Calculated properties

| compound | space group | case | theory | result |
|---|---|---|---|---|
| NaLiMnI4 | I-4 | - | HSE06 | bulk modulus B 7 GPa |
| hexagonal Mg6SrZn4 | No. 187 | neutral point defect V(Mg) (11-fold site), periodic cell with 33 atoms | PBEsol | electronic density of states near the Fermi level (within about 0.4 eV) 0.413 states/eV per atom |